DFT results

Crystal, Space group, System, Theory, Remark, Result
scheelite-type VScO4, -, hydrogen at an interstitial site, the study of a defect in HSE06 (with r²SCAN's lattice and size correction), -, "HSE06 trap depth of the deepest defect level, relative to the nearest band edge 1.71 eV; interstitial H donor level below the CBM (HSE06) 1.71 eV; H⁺ interstitial formation energy at the valence band edge with respect to gas-phase H2 (HSE06 hybrid functional) -1.92 eV"
cubic RuYKH6, F-43m, barium on the potassium site, a hydrogen-like model (on r²SCAN's band mass), a hydrogen-like estimate, "HSE06 trap depth of the deepest defect level, relative to the nearest band edge 0.04 eV; dopant donor ionisation energy from the conduction-band edge calculated with HSE06 0.04 eV"